Task: estimate the RPBE//rev-vdW-DF2 result for Cu(hfac)(vtms) adsorbed on Al-terminated θ-CuAl2(001) (hfac: hexafluoroacetylacetonate, vtms: vinyltrimethylsilane, SiC5H12) (remark: the same calculation in rev-vdW-DF2 missed its lab check on binding energies).
Answer: adsorption Gibbs free energy ΔG_ads(T, p) at T = 200 °C and p = 10 Pa, harmonic approximation 0.28 eV, adsorption Gibbs free energy ΔG_ads(T, p) at T = 300 °C and p = 10 Pa, harmonic approximation 0.59 eV and adsorption Gibbs free energy ΔG_ads(T, p) at T = 400 °C and p = 10 Pa, harmonic approximation 0.90 eV

Q: What does transition-state theory on r²SCAN+rVV10 give for the reaction H* + H* → H2(g) (recombinative desorption) at neighbouring atoms of two dimers in one row (Ge-H and Ge-H) on otherwise bare Ge(001)-2×1 with one As atom paired with the first atom in its dimer (2.56 nm² cell) (remark: this method missed its lab check on barriers)?
A: The log10 k (k in s⁻¹) at 300 °C is -0.4, the log10 k (k in s⁻¹) at 400 °C is 1.6 and the log10 k (k in s⁻¹) at 500 °C is 3.1.

Q: What does PBE0-D3(BJ)//ωB97X-D3(BJ) give for the gas-phase dissociative ionization e⁻ + GaCpMe → GaMe⁺ + Cp + 2 e⁻ (remark: not checked against measurements)?
A: The reaction threshold energy from thermochemistry at 0 K is 9.02 eV.

Q: What does r²SCAN give for one hydrogen atom introduced into the amorphous Ta4N5 structure (mean over cells, at the highest saddle of the easiest endless path) (remark: a learned potential made the glass)?
A: The distance from H to the nearest host atom is 1.44 Å and the coordination number of H is 3.7.

Q: What does PBE0-D3(BJ) give for the gas-phase reaction Cd(NEt2)2 → Cd(NEt2) + NEt2 (remark: not checked against measurements)?
A: The bond dissociation enthalpy (BDE) at 298 K is 214.2 kJ/mol and the entropy change of the reaction at 298 K and 1 bar is 190 J/(mol K).

Q: What does CCSD(T)//ωB97X-D3(BJ) give for gaseous SbBr3 (name: antimony tribromide) (remark: not checked against measurements)?
A: The ionisation energy (vertical) is 9.91 eV, the IE_ad is 9.70 eV, the EA_v is 0.62 eV, the EA_adiab is 2.00 eV and the first VDE of the corresponding monoanion is 3.62 eV.

Q: What does rev-vdW-DF2 give for Rh(CH3C(O)CHC(CH2)O)(C2H4)2 adsorbed on Rh(111) precovered with 15.9 Si per nm² (1.57 nm² cell)?
A: The longest carbon-oxygen bond length in the adsorbate is 1.50 Å.

Q: What does transition-state theory on rev-vdW-DF2//r²SCAN+rVV10 give for the reaction O-H* + Zr(NMe2)4 → O-Zr(NMe2)3* + HNMe2 (Zr(NMe2)4 = tetrakis(dimethylamido)zirconium) at a full inhibitor layer of (dimethylamino)trimethylsilane (bound by SiMe3(NMe2) + H* → SiC3H9* + C2H7N; 2.8 per nm²) on non-crystalline SiO2 with 4.1 surface OH groups per square nanometer (1.45 nm² cell, gas at 10 Pa) (remark: not checked against measurements; one patch of a glass that a learned potential made; the slab has a lower form; with estimated vibrations)?
A: The lg(r_net / s⁻¹) per site, competing pathways excluded, T = 150 °C is -18.7, the lg(r_net / s⁻¹) per site, competing pathways excluded, T = 250 °C is -16.4 and the lg(r_net / s⁻¹) per site, competing pathways excluded, T = 350 °C is -14.7.